DFT results

According to r2SCAN+rVV10, neutral antisite Ir on the Mg sublattice (Ir_Mg) (site 1 of 3) in CaMg4Ir (Pmma, No. 51) (calculated in a cell of 24 atoms) has a mean density of states in a window of roughly ±0.4 eV centred on E_F of 0.510 states/eV per atom.
At the r2SCAN+rVV10 level, MoNiCu2 (110) (P4mm, No. 99) (3.7 Å slab) shows a γ_surf of 2.5 J m-2.